We ran DFT-HSE06 on a two-dimensional structure of Bi2SeTe2 (remark: doubtful) and found that its EA is 4.7 eV.
We ran DFT-PBE on a two-dimensional structure of lead oxide PbO and found that its EA is 2.0 eV.
When a two-dimensional structure of indium telluride InTe is calculated with DFT-HSE06, the EA is 3.8 eV.
When a two-dimensional structure of indium selenide InSe (biaxial in-plane strain ε = +1.5%) is calculated with PW91, the EA is 4.5 eV.
When a two-dimensional structure of scandium indium sulfide ScInS3 is calculated with DFT-PBE (remark: doubtful), the EA is 4.1 eV.
We ran HSE06@PBE on a two-dimensional structure of Bi3SbTe6 (biaxial in-plane strain ε = +1%) and found that its EA is 4.3 eV.
We ran RPBE on a two-dimensional structure of ordered WS1.5Se0.5 (remark: doubtful) and found that its EA is 3.8 eV.
We ran DFT-r2SCAN on a two-dimensional structure of ordered W0.5Mo0.5Te2 (biaxial in-plane strain ε = -1.6%) and found that its EA is 3.6 eV.
When a two-dimensional structure of ordered WSe1.5S0.5 (biaxial in-plane strain ε = +0.5%) is calculated with r2SCAN+rVV10 (remark: doubtful), the EA is 4.0 eV.
When a sheet of SnSSe is calculated with DFT-PBE, the EA is 5.3 eV.
When a two-dimensional structure of ZrPtS2Se2 (biaxial in-plane strain ε = -0.75%) is calculated with DFT-r2SCAN (remark: doubtful), the EA is 4.9 eV.
When a two-dimensional structure of scandium telluride Sc2Te3 (uniaxially strained by -1% along a shortest lattice vector) is calculated with DFT-PBE, the EA is 4.7 eV.